Computed values

formula & space group & case & theory & remark & result \\
\hline
the gas-phase reaction Ta2F10 → 2 TaF5 & - & - & PBE0-D3(BJ) & not checked against measurements & reaction enthalpy for dissociation at 298 K 86.3 kJ mol⁻¹; ΔS$_{rxn}$ (298 K, 1 bar) 176 J/(mol K) \\
InGaZnO$_4$ (amorphous, low density, 4.75 g/cm³) & - & Zn atom (bonded to 4 O; 3.92 Å from the defect) at an O vacancy (charge +2; the missing O was bonded to 1 In and 3 Zn; nearest metals In at 2.0 Å, Zn at 2.0 Å, Zn at 2.3 Å, Zn at 3.1 Å and Zn at 3.2 Å) & HSE06 on r2SCAN geometries & such values missed their lab check; a learned potential made the glass & C_Q(⁶⁷Zn) 39.5 MHz \\
reaction MoOCl3(g) + Al(CH3)3(g) → Mo(s) + AlCl3(g) + CO(g) + 1/2 H2(g) + 2 CH4(g) & - & - & ωB97M-V with measured sublimation enthalpies & this method missed its lab check & Δ$_r$H(298 K) -3.51 eV \\
CH3CH(CH3)OH adsorbed on Ru(0001) & - & - & optB88-vdW//rev-vdW-DF2 & the same calculation in rev-vdW-DF2 missed its lab check & energy of adsorption (negative = exothermic) -0.97 eV; formation energy E$_f$ with respect to gaseous CH$_4$, H$_2$O and H$_2$ 1.15 eV \\
the reaction cyclo[CH2CH2CHCHCH2CHCHCH]* → cyclo[CH2CHCHCHCH2CHCHCH]* + H* on Rh(111) & - & - & r2SCAN+rVV10//rev-vdW-DF2 & the same calculation in rev-vdW-DF2 missed its lab check; the slab's lower magnetic state isn't used & activation energy from the adsorbed reactant 0.38 eV \\
(0001) face of beta-Si$_3$N$_4$ bearing 6.0 NH$_2$ and 6.0 NH species per square nanometre & - & Br atom (bonded to Ti; accepting 2 H bonds from N; one of 4 alike) of intact adsorbed TiBr4, coverage 0.67 per nm² & PBEsol ΔSCF on r2SCAN+rVV10 geometries & not checked against measurements; less sure, as electrons probably drifted into a level that the hole pulls down & Br 3d5/2 core-level shift (CLS) from the line of Br bound to Ti in gas-phase TiBr$_4$ -3.14 eV \\
cubic Si (elemental silicon) & Fd$\bar{3}$m & H interstitial at the 30° Shockley partial dislocation, Burgers vector 1/6⟨112⟩, line along ⟨110⟩, glide plane (111), core structure: glide set, with its core atoms paired along the line, one defect per 15.4 Å of line & HSE06 on r2SCAN geometries & the same calculation in r2SCAN missed its lab check & E$_b$ to the dislocation (E$_b$ > 0 attractive), E$_F$ − E$_{VBM}$ = 0.16 eV 0.58 eV; E$_b$ to the dislocation (E$_b$ > 0 attractive), E$_F$ − E$_{VBM}$ = 1.11 eV 0.64 eV \\
P in place of one Si atom 0.6 Å below the Si-terminated hexagonal MoSi2(10-11) surface & - & - & RPBE on rescaled rev-vdW-DF2 geometries & the same calculation in rev-vdW-DF2 missed its lab check on pure metals & ΔE$_{sub}$ (P from PH$_3$(g) − 3/2 H$_2$(g), Si to Si(s)) -0.24 eV; energy of the impurity at this site relative to the same kind of site 4.5 Å deep (negative means more stable here) -0.69 eV \\
cubic C (carbon) & Fd$\bar{3}$m & in biaxial tension in (111), equal strains in the plane, free along its normal & r2SCAN meta-GGA & - & volumetric strain under a biaxial strain of 24% 51.4 %; volumetric strain under a biaxial strain of 26% 56.2 % \\
amorphous SiO2 with 4.1 OH per nm² & - & MoO2Br2 adsorbed on a full inhibitor layer of (dimethylamino)trimethylsilane (bound by SiMe3(NMe2) + H* → SiC3H9* + C2H7N; 2.8 per nm²), less one molecule per cell,, 1.45 nm² cell & transition-state theory on optB88-vdW//r2SCAN+rVV10 & not checked against measurements; one patch of a glass that a learned potential made; the slab has a lower form; with estimated vibrations & log10[k$_{des}$,mol (s⁻¹)] at 250 °C 11.7; log10[k$_{des}$,mol (s⁻¹)] at 400 °C 12.9 \\
α-GeSe & Pnma & interstitial Cr & DD-RSH-CAM & a lower state may be missing; a less sure level; unreliable, as a larger cell changes the relaxation energy greatly; this method missed its lab check on levels & E$_{rel}$ (h⁺ capture at q = +1) 0.34 eV; average phonon energy ⟨ħω⟩ for hole trapping at a defect of charge +1 16 meV \\
amorphous Al2O3 with 7.2 F per nm² & - & F atom (in F6Mo; bonded to Mo; one of 2 alike) of reacted MoF6 (turned into F6MoO (with O from the slab, on Al)), coverage 0.90 per nm² & r2SCAN ΔSCF on r2SCAN+rVV10 geometries & not checked against measurements; one small patch, and a learned potential made the glass; the surface is metastable, as it has a lower form; other products may be lower & initial-state contribution to the F 1s core-level shift relative to F bonded to Mo in gas-phase MoF$_6$ -0.06 eV \\